Ta2In2CS2(001) (R-3m, no. 166)
functional: r2SCAN+rVV10
surface energy: 0.44 J/m²

lutetium zirconium oxide Lu4Zr3O12 (P-1, no. 2), (111)-oriented surface
functional: r2SCAN+rVV10
surface energy: 1.20 J/m²

NbPTe (Immm), (001) surface
functional: r2SCAN+rVV10
remark: perhaps lowered by a distortion
surface energy: 0.57 J/m²

lanthanum indium selenide LaInSe2 (Fd-3m, no. 227), (100)-oriented surface
functional: r2SCAN+rVV10
surface energy: 0.44 J/m²

ordered Cd0.8Zn0.2Te(11-20) (R3m, no. 160)
functional: r2SCAN+rVV10
surface energy: 0.36 J/m²

ZnB2O4 (I-4), (110) surface
functional: r2SCAN meta-GGA
surface energy: 1.37 J/m²

Ta5Nb2 (P6/mmm), (21-31) surface
functional: r2SCAN meta-GGA
surface energy: 2.44 J/m²

gamma-Y2Si2O7 (P21/c), (100) surface
functional: r2SCAN meta-GGA
remark: perhaps lowered by a distortion
surface energy: 1.23 J/m²

SiP (P-3m1), (0001) surface
functional: r2SCAN meta-GGA
surface energy: 0.03 J/m²

intermetallic AgHg3(10-10) (P-6m2, no. 187)
functional: r2SCAN meta-GGA
surface energy: 0.25 J/m²

Dy2MgTa2WN6(001) (Cmcm, no. 63)
functional: r2SCAN meta-GGA
surface energy: 2.11 J/m²

gadolinium bismuth iron oxide GdBiFe2O6 (Pmc21, no. 26), (100)-oriented surface
functional: r2SCAN meta-GGA
surface energy: 0.65 J/m²